Simulation summary

| formula | case | method | remark | Z*(Mo), mean [e] | Z*(Zr), mean [e] | Z*(O), mean [e] |
|---|---|---|---|---|---|---|
| P42/nmc-phase ZrO₂ with 12.5% Mo cation substitution compensated by vacancies on 6.25% of the cation sites | stress-free, one quasi-random Zr26Mo4O64 cell | r2SCAN+rVV10 | the tetragonal cell is distorted, and is tetragonal only on average | 6.14 | 5.50 | -2.62 |